a shorted capacitor of tetragonal (P42/nmc) ZrO2 (100) between N-ended TiN(111) electrodes, 8 cation planes thick, clamped to the polar phase's lattice, pseudocubic indices, fourfold axis in the plane along the polar phase's long axis, rock-salt TiN strained to fit the film, abrupt single-domain model / RPBE on r2SCAN+rVV10 geometries (remark: not checked against measurements; an electrode reconstructed) / out-of-plane electric field strength in the film: 0.1 MV/cm